| Compound | Symmetry | Functional | Result |
|---|---|---|---|
| La₂AlSi₂ | P4/mbm | r2SCAN | plasma frequency 3.20 eV; RMS Fermi velocity 4.60 ×10⁵ m/s; electrical resistivity times electron MFP 23.4 ×10⁻¹⁶ Ω m²; min. plasma freq. 3.06 eV; ħω_p (max) 3.47 eV; electrical resistivity times electron mean free path (ρ·λ) for transport along the best axis 19.2 ×10⁻¹⁶ Ω m² |
| GdN | Fm-3m | r2SCAN | plasma frequency 1.14 eV; RMS Fermi velocity 5.10 ×10⁵ m/s; electrical resistivity times electron MFP 207 ×10⁻¹⁶ Ω m²; transport spin polarisation 100 % |
| La4AgSiN | Cmcm | r2SCAN | plasma frequency 0.64 eV; RMS Fermi velocity 2.18 ×10⁵ m/s; electrical resistivity times electron MFP 289 ×10⁻¹⁶ Ω m²; min. plasma freq. 0.57 eV; ħω_p (max) 0.76 eV; electrical resistivity times electron mean free path (ρ·λ) for transport along the best axis 239 ×10⁻¹⁶ Ω m² |
| Ca₂PdAu₆ | P-3m1 | r2SCAN | plasma frequency 4.34 eV; RMS Fermi velocity 7.22 ×10⁵ m/s; electrical resistivity times electron MFP 20.5 ×10⁻¹⁶ Ω m²; min. plasma freq. 4.28 eV; ħω_p (max) 4.38 eV; electrical resistivity times electron mean free path (ρ·λ) for transport along the best axis 18.8 ×10⁻¹⁶ Ω m² |
| Sc₂Zn₁₆Sn | R3m | r2SCAN | plasma frequency 4.20 eV; RMS Fermi velocity 6.71 ×10⁵ m/s; electrical resistivity times electron MFP 20.1 ×10⁻¹⁶ Ω m²; min. plasma freq. 3.86 eV; ħω_p (max) 4.81 eV; electrical resistivity times electron mean free path (ρ·λ) for transport along the best axis 16.8 ×10⁻¹⁶ Ω m² |
| La3Ni2Pt13 | P6/mmm | r2SCAN | plasma frequency 4.00 eV; RMS Fermi velocity 3.97 ×10⁵ m/s; electrical resistivity times electron MFP 13.3 ×10⁻¹⁶ Ω m²; min. plasma freq. 3.85 eV; ħω_p (max) 4.28 eV; electrical resistivity times electron mean free path (ρ·λ) for transport along the best axis 11.2 ×10⁻¹⁶ Ω m² |
| Zr₃RhIr₂Zn₃ | P-62m | r2SCAN | plasma frequency 3.43 eV; RMS Fermi velocity 3.00 ×10⁵ m/s; electrical resistivity times electron MFP 13.5 ×10⁻¹⁶ Ω m²; min. plasma freq. 3.21 eV; ħω_p (max) 3.54 eV; electrical resistivity times electron mean free path (ρ·λ) for transport along the best axis 12.3 ×10⁻¹⁶ Ω m² |
| Y₂Zn₃Ge | Pmm2 | r2SCAN | plasma frequency 4.28 eV; RMS Fermi velocity 5.28 ×10⁵ m/s; electrical resistivity times electron MFP 15.1 ×10⁻¹⁶ Ω m²; min. plasma freq. 3.56 eV; ħω_p (max) 4.84 eV; electrical resistivity times electron mean free path (ρ·λ) for transport along the best axis 11.2 ×10⁻¹⁶ Ω m² |
| Ag₅Au₄Zn₂ | P2/m | r2SCAN | plasma frequency 6.14 eV; RMS Fermi velocity 9.65 ×10⁵ m/s; electrical resistivity times electron MFP 13.7 ×10⁻¹⁶ Ω m²; min. plasma freq. 5.56 eV; ħω_p (max) 6.55 eV; electrical resistivity times electron mean free path (ρ·λ) for transport along the best axis 10.9 ×10⁻¹⁶ Ω m² |
| CaAu₄Al₈Si | P4mm | r2SCAN | plasma frequency 4.73 eV; RMS Fermi velocity 7.57 ×10⁵ m/s; electrical resistivity times electron MFP 17.7 ×10⁻¹⁶ Ω m²; min. plasma freq. 3.02 eV; ħω_p (max) 5.39 eV; electrical resistivity times electron mean free path (ρ·λ) for transport along the best axis 14.1 ×10⁻¹⁶ Ω m² |
| Ba₃Pd₂Sb₄ | C2/m | r2SCAN+rVV10 | plasma frequency 1.83 eV; RMS Fermi velocity 3.31 ×10⁵ m/s; electrical resistivity times electron MFP 55.6 ×10⁻¹⁶ Ω m²; min. plasma freq. 1.29 eV; ħω_p (max) 2.14 eV; electrical resistivity times electron mean free path (ρ·λ) for transport along the best axis 44.7 ×10⁻¹⁶ Ω m² |
| ZrTaNb | Imma | r2SCAN | plasma frequency 3.86 eV; RMS Fermi velocity 2.54 ×10⁵ m/s; electrical resistivity times electron MFP 9.07 ×10⁻¹⁶ Ω m²; min. plasma freq. 3.37 eV; ħω_p (max) 4.24 eV; electrical resistivity times electron mean free path (ρ·λ) for transport along the best axis 7.52 ×10⁻¹⁶ Ω m² |
| Sr₂PdZn₂ | Amm2 | r2SCAN | plasma frequency 4.37 eV; RMS Fermi velocity 6.22 ×10⁵ m/s; electrical resistivity times electron MFP 17.4 ×10⁻¹⁶ Ω m²; min. plasma freq. 4.07 eV; ħω_p (max) 4.80 eV; electrical resistivity times electron mean free path (ρ·λ) for transport along the best axis 15.4 ×10⁻¹⁶ Ω m² |
| Ru₂RhPt₆ | C2/m | r2SCAN | plasma frequency 5.83 eV; RMS Fermi velocity 3.73 ×10⁵ m/s; electrical resistivity times electron MFP 6.29 ×10⁻¹⁶ Ω m²; min. plasma freq. 5.30 eV; ħω_p (max) 6.57 eV; electrical resistivity times electron mean free path (ρ·λ) for transport along the best axis 4.94 ×10⁻¹⁶ Ω m² |
| Mg₆GaBi₃ | Pbam | r2SCAN+rVV10 | plasma frequency 2.83 eV; RMS Fermi velocity 7.08 ×10⁵ m/s; electrical resistivity times electron MFP 46.1 ×10⁻¹⁶ Ω m²; min. plasma freq. 1.33 eV; ħω_p (max) 4.34 eV; electrical resistivity times electron mean free path (ρ·λ) for transport along the best axis 21.0 ×10⁻¹⁶ Ω m² |
| TiPdIn | P6₃/mmc | r2SCAN | plasma frequency 2.32 eV; RMS Fermi velocity 2.40 ×10⁵ m/s; electrical resistivity times electron MFP 24.1 ×10⁻¹⁶ Ω m²; min. plasma freq. 2.11 eV; ħω_p (max) 2.69 eV; electrical resistivity times electron mean free path (ρ·λ) for transport along the best axis 17.5 ×10⁻¹⁶ Ω m² |
| In₄GaBi₂ | Cmmm | r2SCAN+rVV10 | plasma frequency 7.05 eV; RMS Fermi velocity 10.9 ×10⁵ m/s; electrical resistivity times electron MFP 11.5 ×10⁻¹⁶ Ω m²; min. plasma freq. 6.40 eV; ħω_p (max) 7.51 eV; electrical resistivity times electron mean free path (ρ·λ) for transport along the best axis 10.2 ×10⁻¹⁶ Ω m² |
| La₄RhPtTe₂ | P2/m | r2SCAN+rVV10 | plasma frequency 2.81 eV; RMS Fermi velocity 3.35 ×10⁵ m/s; electrical resistivity times electron MFP 23.7 ×10⁻¹⁶ Ω m²; min. plasma freq. 2.73 eV; ħω_p (max) 2.95 eV; electrical resistivity times electron mean free path (ρ·λ) for transport along the best axis 22.2 ×10⁻¹⁶ Ω m² |
| Y₆GaAl₂ | Immm | r2SCAN | plasma frequency 1.13 eV; RMS Fermi velocity 1.69 ×10⁵ m/s; electrical resistivity times electron MFP 71.1 ×10⁻¹⁶ Ω m²; min. plasma freq. 1.05 eV; ħω_p (max) 1.22 eV; electrical resistivity times electron mean free path (ρ·λ) for transport along the best axis 60.3 ×10⁻¹⁶ Ω m² |
| In₅Bi | C2/m | r2SCAN | plasma frequency 7.61 eV; RMS Fermi velocity 11.6 ×10⁵ m/s; electrical resistivity times electron MFP 10.2 ×10⁻¹⁶ Ω m²; min. plasma freq. 7.10 eV; ħω_p (max) 8.20 eV; electrical resistivity times electron mean free path (ρ·λ) for transport along the best axis 8.82 ×10⁻¹⁶ Ω m² |
| Ru₅AuGa₆ | Immm | r2SCAN | plasma frequency 4.33 eV; RMS Fermi velocity 5.93 ×10⁵ m/s; electrical resistivity times electron MFP 16.4 ×10⁻¹⁶ Ω m²; min. plasma freq. 3.25 eV; ħω_p (max) 5.02 eV; electrical resistivity times electron mean free path (ρ·λ) for transport along the best axis 13.1 ×10⁻¹⁶ Ω m² |
| MnRhGa2 | P4/mmm | r2SCAN | plasma frequency 5.46 eV; RMS Fermi velocity 6.54 ×10⁵ m/s; electrical resistivity times electron MFP 11.7 ×10⁻¹⁶ Ω m²; min. plasma freq. 4.85 eV; ħω_p (max) 6.51 eV; electrical resistivity times electron mean free path (ρ·λ) for transport along the best axis 8.90 ×10⁻¹⁶ Ω m² |
| Zr4PdPt3 | Pm | r2SCAN | plasma frequency 3.13 eV; RMS Fermi velocity 3.34 ×10⁵ m/s; electrical resistivity times electron MFP 17.8 ×10⁻¹⁶ Ω m²; min. plasma freq. 2.64 eV; ħω_p (max) 3.47 eV; electrical resistivity times electron mean free path (ρ·λ) for transport along the best axis 14.7 ×10⁻¹⁶ Ω m² |
| La4RhSi3 | Pmm2 | r2SCAN | plasma frequency 2.30 eV; RMS Fermi velocity 2.69 ×10⁵ m/s; electrical resistivity times electron MFP 27.7 ×10⁻¹⁶ Ω m²; min. plasma freq. 1.20 eV; ħω_p (max) 3.11 eV; electrical resistivity times electron mean free path (ρ·λ) for transport along the best axis 17.0 ×10⁻¹⁶ Ω m² |